Task: estimate the r²SCAN result for a Pd₄Sb(110) slab in C2/m.
Answer: surface energy 1.2 J/m^2

Q: What does r2SCAN+rVV10 give for an Er₂RhSi₃(001) slab in Fmmm?
A: The workfunction is 2.5 eV.

Q: What does r²SCAN give for V₅O₉ in P1̄?
A: The Wulff-shape surface energy Σγ_hkl A_hkl/ΣA_hkl is 0.72 J/m^2, the fractional area of the dominant set of symmetry-equivalent faces on the Wulff polyhedron is 34 %, the Wulff shape flatness is 1.5, the elongation of the Wulff shape is 1.13, the ECS sphericity is 0.87 and the formation energy of a 5-nanometer particle is -2.501 eV atom⁻¹.

Q: What does r²SCAN give for Ba₇Sr₆Cd(O₂)₁₄ in P1̄?
A: The G is 37 GPa and the Young's modulus is 95 GPa.

Task: estimate the r2SCAN+rVV10 result for AlTe in P6₃/mmc.
Answer: calculated direct gap Eg^dir 2.24 eV

Task: estimate the r²SCAN result for KMo₅SeS₉ in P1̄.
Answer: net magnetic moment μ 0.0 μB/atom

Q: What does r²SCAN give for Sr₇MgBe₁₃As₁₄ in P3?
A: The atomic volume is 20 A^3/atom.

Task: estimate the r²SCAN result for Cu2MgGeSe4 in I-42m (face: (0 0 1)).
Answer: surface energy γ of the (001) face with its energetically favored termination 0.33 J/m^2

Q: What does r2SCANh give for Ga₁₆Sn₇RuO₄₀ in P1?
A: The heat of formation is -1.9 eV atom⁻¹.

Task: estimate the r²SCAN result for the point defect Hᵢ in Fe₅CoGa₂ in P4/mmm.
Answer: binding energy Eb of one inserted H atom -0.03 eV, ΔV_rel(H_i) 2.4 Å3, change in total magnetic moment of the cell on adding one H atom 0.34 Bohr magnetons and loss of net moment upon insertion of a single hydrogen atom -0.34 Bohr magnetons

Q: What does optB86b-vdW give for AlSCl in P3̄m1?
A: The atomic volume is 23 A^3/atom.

Q: What does r2SCAN+rVV10 give for Ba₂Ga in Pnma?
A: The G is 8 GPa and the Young's modulus is 21 GPa.

Q: What does r²SCAN give for an A-type Sm₂O₃(011̄1) slab?
A: The surface energy is 1.0 J/m^2.

Task: estimate the r2SCAN+U result for Ba₁₆Cu₇ThHfTe₇O₄₈ in P4/mmm.
Answer: atomic volume 14 A^3/atom

Task: estimate the r2SCAN+U result for La4Ni3O9 in Cmc21.
Answer: heat of formation -2.8 eV atom⁻¹

Q: What does a learned potential, on a structure that the potential relaxed and DFT didn't give for Rb₃YIrO₆ in R3̄c?
A: The V_MLIP (MLIP-relaxed geometry, not DFT-relaxed) is 17.44 A^3/atom, the MLFF formation energy E_form of the MLFF-optimised structure without DFT re-optimisation is -1.875 eV atom⁻¹ and the MLIP energy above competing phases (MLIP-relaxed structure, no DFT relaxation) is 17 meV/atom.